Within r2SCAN meta-GGA, anatase TiO2 (I41/amd) with H at 3.12% of the O positions and a dopant density of 1.8 × 10²¹ /cm³ (periodic array of neutral dopants, at the undoped r2SCAN lattice) (remark: not checked against measurements) is found to have a SOC correction to EF − EC in a rigid-band model of the pristine host at equal electron density of 0.000 eV.
germanium-doped Zn2SnO4 (P4122) (Ge on 3.12% of Zn sites, 7.7 × 10²⁰ Ge atoms per cm³) (periodic array of neutral dopants, site beside 6 O, at the undoped r2SCAN lattice, site symmetry 2) was studied in r2SCAN meta-GGA (remark: not checked against measurements; another form is close in energy, and other methods may prefer it), where its SOC correction to EF − EC in a rigid-band model of the pristine host at equal electron density equals 0.000 eV.
Within r2SCAN meta-GGA, α-Ga2O3 (R-3c) with Hf on 3.12% of the Ga sites (1.3×10²¹ cm⁻³) (periodic array of neutral dopants, at the undoped r2SCAN lattice) (remark: not checked against measurements) is found to have a SOC correction to EF − EC in a rigid-band model of the pristine host at equal electron density of 0.000 eV.
Within r2SCAN meta-GGA, ZnSe (F-43m) with Li on 1.56% of the Zn sites (3.4×10²⁰ cm⁻³) (periodic array of neutral dopants, at the undoped r2SCAN lattice) (remark: not checked against measurements) is found to have a SOC-induced change in E_VBM − EF (undoped host, rigid-band approximation, same hole concentration) of 0.066 eV.
3C-SiC (F-43m) containing 3.0×10²¹ cm⁻³ of substitutional Se_C (6.25% of the C sublattice) (periodic array of neutral dopants, at the undoped r2SCAN lattice) was studied in r2SCAN meta-GGA (remark: not checked against measurements), where its SOC correction to EF − EC in a rigid-band model of the pristine host at equal electron density equals 0.000 eV.
β-Ga2O3 (C2/m) with I on 5.56% of the O sites (3.2×10²¹ cm⁻³) (periodic array of neutral dopants, site beside 3 Ga (1 of them tetrahedral), at the undoped r2SCAN lattice) was studied in r2SCAN meta-GGA (remark: not checked against measurements), where its SOC correction to EF − EC in a rigid-band model of the pristine host at equal electron density equals 0.000 eV.
Within r2SCAN meta-GGA, hexagonal ZnO (P63mc) in which Y substitutes for 1.39% of the Zn (dopant concentration 5.9×10²⁰ cm⁻³) (periodic array of neutral dopants, at the undoped r2SCAN lattice) (remark: not checked against measurements) is found to have a SOC correction to EF − EC in a rigid-band model of the pristine host at equal electron density of 0.000 eV.
Within r2SCAN meta-GGA, orthorhombic Pmc2₁ MgZnO2 with Cl at 2.6×10²¹ cm⁻³ on 6.25% of O sites (ordered alloy, periodic array of neutral dopants, site beside 2 Mg and 2 Zn, at the undoped r2SCAN lattice, site symmetry m) (remark: not checked against measurements; another form is close in energy, and other methods may prefer it) is found to have a SOC correction to EF − EC in a rigid-band model of the pristine host at equal electron density of -0.001 eV.